DFT results

| crystal | system | functional | remark | result |
|---|---|---|---|---|
| amorphous Si<sub>3</sub>N<sub>4</sub> with 4.3×10¹⁴ cm⁻² NH<sub>2</sub> and 4.3×10¹⁴ cm⁻² NH | reaction N-H* + Hf(NMe2)4 → N-Hf(NMe2)3* + HNMe2 (Hf(NMe2)4 = tetrakis(dimethylamido)hafnium) at a full inhibitor layer of methanesulfonic acid (bound by MeSO3H + NH2* → CH3SO3* + NH3; 3.4 per nm²), less one molecule per cell,, lateral cell area: 1.16 nm² | r²SCAN+rVV10 | one patch of a glass that a learned potential made; the slab has a lower form | shortest of the 4 reacting H–N distances at the transition state 1.02 Å; d(H–N)_TS, longest of 4 reacting pairs 3.59 Å; reacting Hf-N distance at the transition state (shorter of two) 2.22 Å; larger reactive Hf-N separation at the transition state 2.68 Å |
| amorphous HfO2 with 6.7 OH per nm² | reaction [C6H5N]H* + Hf(NMe2)4 → [C6H5N]Hf(NMe2)3* + HNMe2 (Hf(NMe2)4 = tetrakis(dimethylamido)hafnium) at a full inhibitor layer of aniline (bound by aniline + OH* → C6H6N* + H2O; 4.2 per nm²), less one molecule per cell,, 1.19 nm² cell | r²SCAN+rVV10 | one patch of a glass that a learned potential made | reacting H-N distance at the transition state (shorter of two) 1.18 Å; larger reactive H-N separation at the transition state 1.46 Å; reacting Hf-N distance at the transition state (shorter of two) 2.20 Å; larger reactive Hf-N separation at the transition state 4.00 Å |
| amorphous SiO2 with 4.1 OH per nm² | reaction O-H* + Hf(NEtMe)4 → O-Hf(NEtMe)3* + HNEtMe (Hf(NEtMe)4 = tetrakis(ethylmethylamido)hafnium) at a full inhibitor layer of (dimethylamino)trimethylsilane (bound by SiMe3(NMe2) + H* → SiC3H9* + C2H7N; 2.8 per nm²), 1.45 nm² cell | r²SCAN+rVV10 | an unconfirmed saddle; one patch of a glass that a learned potential made; the slab has a lower form | reacting H–N bond distance at the saddle point 1.03 Å; reacting Hf–O bond distance at the saddle point 2.93 Å; reacting O–H bond distance at the saddle point 2.07 Å; reacting Hf–N bond distance at the saddle point 2.33 Å |
| clean (0001) facet of Ru | reaction [C5H6O2]H* + HfCp(NMe2)3 → [C5H6O2]Hf(C5H5)(NMe2)2* + HNMe2 (HfCp(NMe2)3 = (cyclopentadienyl)tris(dimethylamido)hafnium) at a full inhibitor layer of acetylacetone (enol) (bound by Hacac → C5H7O2* + ½ H2; 2.5 per nm²), less one molecule per cell,, lateral cell area: 1.57 nm² | r²SCAN+rVV10 | - | reacting H–N bond distance at the saddle point 2.01 Å; reacting Hf–O bond distance at the saddle point 3.61 Å; reacting O–H bond distance at the saddle point 0.99 Å; reacting Hf–N bond distance at the saddle point 2.09 Å |